DFT results

monoclinic Ta<sub>2</sub>Mo<sub>4</sub>C<sub>3</sub> in C2/m, ordered C2/m structure with 50% unlike-atom pairs
functional: PET-OMat-S (machine-learned potential)
formation energy: -0.32 eV per atom

BaSrZr2O6 in P4/mmm
functional: PBEsol
calculated smallest direct gap: 3.278 eV

monoclinic PdS<sub>2</sub>O<sub>5</sub> in C2/c, -1.2% (010) biaxial strain
functional: r2SCAN+rVV10
energy relative to the unstrained cell: 0.554 meV/atom
mean in-plane stress, positive in tension: -0.318 GPa

tetragonal FePt<sub>2</sub> in I4<sub>1</sub>/amd, antiferromagnetic order between adjacent (110) planes
functional: HSE12s
density of states within about 0.4 eV of the Fermi level: 0.393 states/eV per atom
largest spin moment on one atom: 3.744 μB
energy relative to the ferromagnetic start: 99.39 meV per Fe atom

rhombohedral Fe<sub>7</sub>Co in R-3m
functional: r2SCAN
magnetic moment: 2.53 μB per atom

tetragonal Ta<sub>7</sub>Ni in I4/mmm
functional: PBEsol
density of states within about 0.2 eV of the Fermi level: 0.735 states/eV per atom

tetragonal Au<sub>4</sub>Ge in I4/m
functional: PBEsol
elastic constant C33: 162.3 GPa
elastic constant C44: 29.74 GPa
Poisson's ratio (Hill average): 0.430
longitudinal speed of sound in a polycrystal: 3.258 km/s
transverse speed of sound in a polycrystal: 1.140 km/s
elastic Debye temperature: 149.6 K

TiCoNi2 in P4/mmm, -1% biaxial strain in the (001) plane
functional: PBEsol
magnetic moment: 0.18 μB per atom